r2SCAN+rVV10 predicts that polar orthorhombic HfO2 (No. 29) with 3.12% of the anions replaced by N and 1.56% of the O sites vacant to balance charge ((001) thin film biaxially strained by -2%, Hf32O61N2 simulation cell) has a crystallographic density of 10.782 g/cm3 and an effective polar optical phonon frequency of 333 cm-1.
optB88-vdW//rev-vdW-DF2 gives Hacac adsorbed on Al/Cu-terminated η2-CuAl(001) (axes b < c < a) (Hacac: acetylacetone (enol)) (remark: the same calculation in rev-vdW-DF2 missed its lab check) an adsorption energy, with more negative values meaning stronger binding of -2.61 eV and a formation energy relative to CH4(g), H2O(g) and H2(g) of 2.62 eV.